DFT (PBEsol) run on P diffusion along the coincidence interface of Ru(0001) with O-terminated α-quartz SiO2(0001), matched at 13:4 surface cells, rotated by 13.9°, SiO2 strained by -0.9% and -0.9% (remark: the same calculation in r2SCAN missed its lab check; an idealized interface) finished: E(substitutional P) − E(most stable P state there) = 0.29 eV, excess energy of the P_Ru–V_Ru defect complex over the most favorable P state there = 0.28 eV, relative energy of the P interstitial or interstitialcy, referenced to the most stable P state there = 0.00 eV
ωB97M-V/SMD//B3LYP-D4 run on the aqueous cleavage of the Ti-N bond of TiF3-NHTi(OH)3 (a cluster model of the oxidised surface of a nitride of Ti) by water, 3 further explicit waters, in pure water, hydrolysis (remark: this method missed its lab check; the metal has fewer neighbors than in many solids, so may react far more easily than its film; the metal may hold too few waters; ωB97M-V's barriers on metals are below measured ones; forms with a further bridge, which can be much lower, were left out) finished: ΔG‡ component at 25 °C from the electronic energy in vacuum = 78.9 kJ mol⁻¹, contribution of implicit solvation to the free energy of activation at 25 °C = -36.8 kJ mol⁻¹, zero-point energy contribution to the Gibbs free energy of activation at 25 °C = -9.6 kJ mol⁻¹, thermal enthalpy component of the free energy barrier at 25 °C = 1.7 kJ mol⁻¹, entropy correction (-TΔS) to the Gibbs activation energy at 25 °C = -3.9 kJ mol⁻¹
optB88-vdW//rev-vdW-DF2 run on the reaction SiIN(CH3)2* → N(CH3)2* + SiI* on Si-terminated Mo5Si3(110) (remark: not checked against measurements) finished: reaction energy E_rxn, non-interacting separate adsorbates = -0.33 eV
TASK run on P-for-In substitution near the interface of pseudomorphic In0.5Ga0.5As on InP(001), 6.8 Å into the InP from interface 1, at a site bonded to 4 P (remark: one site in one model; the same calculation in HSE06 missed its lab check) finished: effective correlation energy U for defect charge q = +1 = 0.13 eV, effective correlation energy U for defect charge q = 0 = 0.61 eV
r2SCAN+rVV10 run on a-La2Si2O7, reaction La-O + NH3 → La-NH2 + H-O of one molecule with one La-O bond, at one 2.43 Å bond picked as typical, with the attacked La bonded to 8 O, and the leaving O to 1 Si and 2 La at angles of 108° and 157° to the bond (remark: not checked against measurements; a learned potential made the glass; other bonds change too; the search is unsure in glasses with a metal; includes a lasting rearrangement of the glass) finished: pre-reactive complex energy relative to the separated reactants (free molecule and empty glass) = 0.84 eV
HSE06 on r2SCAN geometries run on amorphous InZnO_x (In/Zn = 1/1), O atom (bonded to 2 In and 2 Zn at 1.93 to 2.20 Å) (the higher in coupling of 2 such), defect-free, quenched sample 7 (remark: such values missed their lab check; a learned potential made the glass) finished: ¹⁷O C_Q = 1.40 MHz
r2SCAN+rVV10 run on amorphous HfO2 surface at a coverage of 6.7 F atoms per nm², surface Hf atom (bonded to 3 O and 3 F, and to Cl of the adsorbate; 2.7 Å below the adsorbate-free surface's top heavy atom) beside intact adsorbed TaCl5, coverage 0.84 per nm² (remark: one small patch, and a learned potential made the glass; the surface is metastable, as it has a lower form) finished: smallest bonded Hf–O distance = 1.95 angstrom, largest bonded Hf–O distance = 2.03 angstrom, smallest bonded Hf–F distance = 2.19 angstrom, largest bonded Hf–F distance = 2.23 angstrom, distance from surface Hf to the bonded Cl atom of the adsorbate = 2.75 angstrom
DFT (PBEsol) run on defective SrTiO3 in the perovskite structure with 1 O vacancy and 2 Sr-site Na per 8 f.u., lowest arrangement found, stress-free, space group P1 (remark: not checked against measurements; its symmetry isn't settled) finished: lowest zone-centre optical mode frequency (39-atom cell, LO–TO splitting neglected) = 21 1/cm, maximum zone-center optical frequency ω_max for the 39-atom cell excluding LO-TO splitting = 895 1/cm
HSE06 hybrid DFT run on ferroelectric LiTaO3 (R3c), Ag interstitial (Ag_i) (remark: a lower state may be missing; a less sure level; less sure for a partly filled d or f shell; an unsure finite-size correction; a charge may not be stable; the carriers may be the host's own; the host's gap is unsure; the guest may have taken a host atom's site; this method missed its lab check) finished: trap level Et − Ev (+5/+4) = 0.80 eV, trap depth Ec − Et (+5/+4) = 4.63 eV
harmonic transition-state theory on r2SCAN+rVV10//rev-vdW-DF2 run on the reaction CH3CH2OH* → CH3CH2O* + H* on Ru(0001) precovered with 5.9 CH3 per nm², 1.02 nm² cell (remark: the same calculation in rev-vdW-DF2 missed its lab check on clean surfaces' barriers) finished: log10 of the forward rate coefficient in s⁻¹ at 200 °C = 6.8, log10 of the forward rate coefficient in s⁻¹ at 300 °C = 7.8, log10 of the forward rate coefficient in s⁻¹ at 400 °C = 8.6, log10 of the reverse reaction rate per site in s⁻¹ at unit coverages and 300 °C = 1.4
r2SCAN meta-GGA run on Ta (P42/mnm), Cr migration by the interstitial mechanism (remark: not checked against measurements; activation energies built on it missed their lab check) finished: activation energy for migration in the [001] direction = 1.26 eV, 3D migration barrier = 1.43 eV
DD-r2SCAN run on cubic BN, Ni replacing B (Ni_B), net spin 2 μB at charge +1 and 3 μB at charge 0 (remark: such values missed their lab check) finished: emission linewidth at 0 K for electron capture by the +1 charge state = 0.50 eV